First-principles data

- film of BaZnF4(010) [Cmc2_1] on AgAlO2(10-10) [P6_3/mmc]: r2SCAN+rVV10 work of separation 0.67 J m-2, shortest interfacial contact distance 2.15 Å, interfacial dipole energy -1.18 eV
- film of YN(100) [Fm-3m] on PbTiO3(100) [Pm-3m]: r2SCAN+rVV10 work of separation 1.47 J m-2, shortest interfacial contact distance 1.94 Å, interfacial dipole energy -1.27 eV
- film of Si(100) [Fd-3m] on Sr4As2O(001) [I4/mmm]: r2SCAN+rVV10 work of separation 1.20 J m-2, shortest interfacial contact distance 2.37 Å, interfacial dipole energy 1.94 eV
- film of SrNbO3(010) [Pnma] on In(101) [I4/mmm]: r2SCAN+rVV10 work of separation 1.13 J m-2, shortest interfacial contact distance 3.42 Å, work function of SrNbO3 minus that of In -1.60 eV
- P63/mmc Ti2AlN(0001) on C2/c ZnSiO3(100): r2SCAN+rVV10 (remark: this method failed a lab check: work of separation) work of separation 2.28 J m-2
- interface between Na(110) and Mo-terminated A15-structured Mo3Si(110): r2SCAN+rVV10 work of separation 1.47 J m-2, work of adhesion (limited to the metal's work of cohesion) 0.53 J m-2, contact angle 0 °, vertical distance across the interface 2.11 Å
- film of Tm2O2S(0001) [P-3m1] on InOF(011) [Fddd]: r2SCAN+rVV10 work of separation 1.86 J m-2, shortest interfacial contact distance 2.13 Å, interfacial dipole energy -0.58 eV
- film of PrMg2(110) [Fd-3m] on BAs(110) [F-43m]: r2SCAN+rVV10 (remark: this method failed a lab check: work of separation) work of separation 2.49 J m-2
- Cu(001) on Li2CO3(001) (zabuyelite structure): r2SCAN+rVV10 (remark: this method failed a lab check: a work of adhesion's change between two substrates) work of separation 0.46 J m-2, work of adhesion (limited to the metal's work of cohesion) 0.46 J m-2, contact angle 141 °
- film of CoGa(110) [Pm-3m] on Fe3Al2Si3(001) [P-1]: r2SCAN+rVV10 (remark: this method failed a lab check: work of separation) work of separation 3.30 J m-2
- interface between Al(111) and Ga2O3(010) (β-gallia type): r2SCAN+rVV10 (remark: this method failed its lab check) work of separation 2.08 J m-2, work of adhesion (limited to the metal's work of cohesion) 2.06 J m-2, contact angle 0 °
- film of Ni3Ge(100) [Pm-3m] on GaP(100) [F-43m]: r2SCAN+rVV10 (remark: this method failed a lab check: work of separation) work of separation 4.13 J m-2